First-principles data

Hg2MoO4 [Cmcm] | r2SCAN meta-GGA | electron effective mass for density of states calculations: 1.01 m_0 | electron effective mass in the lightest direction: 0.50 m_0 | heaviest principal electron mass: 1.63 m_0 | splitting between the lowest and next conduction bands at the conduction band minimum: 0.85 eV | hole density-of-states effective mass: 1.03 m_0 | hole effective mass in the lightest direction: 0.71 m_0
rhodium(III) iodide (RhI₃) [P1̄] | r2SCAN+rVV10 | electron effective mass for density of states calculations: 2.08 m_0 | electron effective mass in the lightest direction: 0.43 m_0 | heaviest principal electron mass: 6.32 m_0 | splitting between the lowest and next conduction bands at the conduction band minimum: 0.22 eV | hole density-of-states effective mass: 7.22 m_0 | hole effective mass in the lightest direction: 2.27 m_0
Ca₂SBr₂ [R3̄m] | r2SCAN+rVV10 | electron effective mass for density of states calculations: 4.04 m_0 | electron effective mass in the lightest direction: 0.58 m_0 | splitting between the lowest and next conduction bands at the conduction band minimum: 1.94 eV | hole density-of-states effective mass: 1.43 m_0 | hole effective mass in the lightest direction: 0.64 m_0 | hole effective mass in the heaviest direction: 2.12 m_0
2H-molybdenum sulfide selenide [P6₃mc] | r2SCAN meta-GGA | electron effective mass for density of states calculations: 4.50 m_0 | electron effective mass in the lightest direction: 0.60 m_0 | heaviest principal electron mass: 1.80 m_0 | splitting between the lowest and next conduction bands at the conduction band minimum: 0.58 eV | hole density-of-states effective mass: 0.93 m_0 | hole effective mass in the lightest direction: 0.92 m_0
In2ZrSi3O9 [P63/m] | r2SCAN meta-GGA | electron effective mass for density of states calculations: 2.83 m_0 | electron effective mass in the lightest direction: 0.40 m_0 | heaviest principal electron mass: 5.24 m_0 | splitting between the lowest and next conduction bands at the conduction band minimum: 0.53 eV | hole density-of-states effective mass: 1.45 m_0 | hole effective mass in the lightest direction: 1.16 m_0
silver aluminium telluride (AgAlTe₂) [I4̄2d] | r2SCAN+rVV10 | electron effective mass for density of states calculations: 0.14 m_0 | electron effective mass in the lightest direction: 0.14 m_0 | heaviest principal electron mass: 0.15 m_0 | splitting between the lowest and next conduction bands at the conduction band minimum: 0.48 eV | hole density-of-states effective mass: 0.59 m_0 | hole effective mass in the lightest direction: 0.41 m_0
CuBe2GaSe4 [I-4] | r2SCAN meta-GGA | electron effective mass for density of states calculations: 0.668 m_0 | electron effective mass in the lightest direction: 0.273 m_0 | heaviest principal electron mass: 0.531 m_0 | splitting between the lowest and next conduction bands at the conduction band minimum: 2.11 eV | hole density-of-states effective mass: 2.172 m_0 | hole effective mass in the lightest direction: 0.825 m_0
LiBiOI₂ [P4/nmm] | r2SCAN meta-GGA | electron effective mass for density of states calculations: 0.53 m_0 | electron effective mass in the lightest direction: 0.21 m_0 | heaviest principal electron mass: 13.21 m_0 | splitting between the lowest and next conduction bands at the conduction band minimum: 0.95 eV | hole density-of-states effective mass: 4.19 m_0 | hole effective mass in the lightest direction: 0.51 m_0
Mn4Se3S [Pm-3m] | r2SCAN+rVV10 | electron effective mass for density of states calculations: 2.14 m_0 | electron effective mass in the lightest direction: 1.36 m_0 | heaviest principal electron mass: 1.36 m_0 | splitting between the lowest and next conduction bands at the conduction band minimum: 0.00 eV | hole density-of-states effective mass: 2.70 m_0 | hole effective mass in the lightest direction: 0.56 m_0
BiIn₃O₆ [R3] | r2SCAN meta-GGA | electron effective mass for density of states calculations: 0.77 m_0 | electron effective mass in the lightest direction: 0.71 m_0 | heaviest principal electron mass: 0.96 m_0 | splitting between the lowest and next conduction bands at the conduction band minimum: 1.99 eV | hole density-of-states effective mass: 8.24 m_0 | hole effective mass in the lightest direction: 2.16 m_0
lutetium oxysulfide (Lu₂O₂S) [P3̄m1] | r2SCAN meta-GGA | electron effective mass for density of states calculations: 1.17 m_0 | electron effective mass in the lightest direction: 0.62 m_0 | heaviest principal electron mass: 0.78 m_0 | splitting between the lowest and next conduction bands at the conduction band minimum: 2.65 eV | hole density-of-states effective mass: 2.95 m_0 | hole effective mass in the lightest direction: 0.69 m_0
AgCuI₂ [P4̄m2] | r2SCAN+D4 | electron effective mass for density of states calculations: 0.20 m_0 | minimum CB to CB+1 separation ΔE_min around the CBM: 0.89 eV | electron effective mass in the lightest direction: 0.21 m_0 | heaviest principal electron mass: 0.22 m_0 | splitting between the lowest and next conduction bands at the conduction band minimum: 1.30 eV | hole density-of-states effective mass: 3.29 m_0